Calculated properties

Crystal & Case & Theory & Remark & Result \\
\hline
clean β-Ga2O3(010) surface & surface Ga atom (bonded to 3 O, and to C of the adsorbate; 0.1 Å above the adsorbate-free surface's top heavy atom) beside reacted GaEt3 (split into C4H10Ga (on O) and C2H5 (on Ga)), 0.73 nm⁻² coverage & HSE06 ΔSCF on r2SCAN+rVV10 geometries & its lab check passed, but had no case like this; the surface is metastable, as it has a lower form; other products may be lower & core-level Ga 2p3/2 binding-energy shift (relative to the substrate's own line) -0.53 eV \\
clean GaN(10-10) slab & surface Ga atom (bonded to 3 N, and to N of the adsorbate; level with the adsorbate-free surface's top heavy atom) beside intact adsorbed pyridine, 1.01 nm⁻² coverage & r2SCAN ΔSCF on r2SCAN+rVV10 geometries & its lab check passed, but had no case like this & core-level Ga 2p3/2 binding-energy shift (relative to the substrate's own line) 0.33 eV; initial-state part of the Ga 2p3/2 shift (relative to the substrate's own line) 0.21 eV; final-state (screening) part of the Ga 2p3/2 shift (relative to the substrate's own line) 0.12 eV \\